crystal & space group & case & theory & remark & result \\
\hline
CaNi2 & #194 & neutral C_i center, calculated in a cell of 36 atoms & hybrid DFT (HSE06) & doubtful: the average over energy may be far from the value at the Fermi level itself, and can even change the other way & N(E) within ~0.4 eV of EF 0.404 states/eV per atom \\
Ni5Si2 & #66 & - & PET-OMat-S (machine-learned potential) & - & min. optical phonon freq. at Γ (imag. as negative) 71.26 cm^-1 \\
Zr2NiZn3 & #194 & Ta_Zr center, on 1 of 12 sublattice sites & DFT (r2SCAN) & - & N(E) within ~0.4 eV of EF 0.812 states/eV per atom \\
YSc2InN4 & #65 & Cd_In center, on 1 of 6 sublattice sites & DD-r²SCANH & doubtful & total spin magnetic moment of the cell 0.500 μ_B; largest local spin magnetic moment μ_spin 0.088 μ_B \\
Y4ScAu5 & P4/mmm & (110) surface, 4.9 Å film & hybrid DFT (HSE06) & - & work function Φ 3.42 eV \\
CoAu2Zn5 & - & (100) film, approximately 8 Å thick, indexed in the ordered unit cell, with Pt on the outermost Au sites & SOGGA & - & N(E) within ~0.2 eV of EF 0.468 states/eV per atom \\
Ti2WRh & #123 & - & DFT (r2SCAN) & - & E_f -0.48 eV per atom \\
SrMgZn2F8 & #65 & - & PET-MAD-S 1.6 (machine-learned potential) & - & min. optical phonon freq. at Γ (imag. as negative) -45.81 cm^-1 \\
YAuCuIn & #216 & (110) surface, t_film = 9.5 Å & r²SCAN+SOC & - & N(E) within ~0.2 eV of EF 0.548 states/eV per atom \\
La4PdZn & #124 & (101) surface, t_film = 9.3 Å & DFT-PBEsol & - & work function Φ 2.91 eV \\
Ti5NbCo4 & P4/mmm & (110) surface, 4.2 Å film & DFT-PBEsol & - & N(E) within ~0.2 eV of EF 1.041 states/eV per atom; largest local spin magnetic moment μ_spin 0.000 μ_B \\
LiO8 & P-1 & Ca substituting for Li, 1 in 4 & DFT (LDA) & doubtful: a missing or small moment may come from starting with too little spin, or none & N(E) within ~0.4 eV of EF 0.360 states/eV per atom \\
KMo6S8 & R-3 & neutral H interstitial, 30-atom cell, from the pure elements & hybrid DFT (HSE06) & doubtful: it includes the strain energy of another functional's geometry & defect formation enthalpy ΔHf -0.12 eV \\
Ru5Si3 & #193 & neutral H_i center, calculated in a cell of 32 atoms & DFT-PBEsol & - & N(E) within ~0.4 eV of EF 0.710 states/eV per atom \\
Hf2PSe & #160 & (11-20) surface, t_film = 7.2 Å & PET-MAD-S 1.6 (machine-learned potential) & - & E_surf 1.44 J m-2 \\
CsRbLiSb & #11 & - & DFT-PBEsol & - & calculated bandgap 0.93 eV \\
Ca5MnSe6 & C2/m & - & DFT (r2SCAN) & - & lattice parameter a 7.173 angstrom; b 12.43 angstrom; length of lattice vector c 7.171 angstrom \\
CrNi5 & P4/mmm & - & hybrid DFT (HSE06) & - & magnetic moment 1.04 Bohr magnetons per atom \\
MgCd3Se4 & #215 & - & MACE-MPA-0+D3(BJ) (machine-learned potential) & - & longitudinal wave speed cL in a polycrystal 3.528 km/s; transverse sound velocity vt of the polycrystalline aggregate 1.595 km/s; Debye temperature from elastic wave velocities 176.0 K \\
SnPtTe4 & #10 & - & MACE-MPA-0 (machine-learned potential) & - & PtTe2–SnTe2 mixing energy (P-3m1 endmembers as reference) 4.292 meV atom⁻¹ \\
SrAs & #71 & neutral V_As center, calculated in a cell of 32 atoms & PBE0 & - & largest local spin magnetic moment μ_spin 0.028 μ_B \\
Ta3W3Mo2 & P-1 & neutral Mo-on-Ta antisite (next to 2 Mo and 6 W), 32-atom cell, from the pure elements & BEEF-vdW & doubtful: it includes the strain energy of another functional's geometry & defect formation enthalpy ΔHf 0.07 eV \\
LuAlO3 & Imma & Si substituting for Al, 1 in 8 & DFT-PBEsol & - & calculated width of the largest electronic gap close to EF 4.599 eV; calculated gap between the highest occupied and lowest unoccupied levels 0.000 eV \\
Ge2Si & #4 & - & hybrid DFT (HSE06) & - & calculated smallest direct gap 1.386 eV \\